First-principles data

1. rhombohedral BiS3Sb (space group No. 160), +3% [1-100] uniaxial strain, lateral dimensions fixed: MACE-MPA-0+D3(BJ) (machine-learned potential) strain energy per atom 4.842 meV/atom, uniaxial stress (tension positive) 2.006 GPa
2. trigonal Hg3STe2 (space group No. 156), under uniaxial strain of -0.75% in the [0001] direction: Stillinger-Weber (force field) strain energy per atom 0.287 meV/atom, uniaxial stress (tension positive) -0.412 GPa
3. Sn2Ge5Si5 (space group P3m1), +1% uniaxial strain along [11-20]: LDA strain energy per atom 0.753 meV/atom, uniaxial stress (tension positive) 1.099 GPa
4. orthorhombic CuPd3 (space group No. 65), -0.8% (001) biaxial strain: PET-OMAD-S (machine-learned potential) strain energy per atom 1.496 meV/atom, average in-plane stress (tensile positive) -2.174 GPa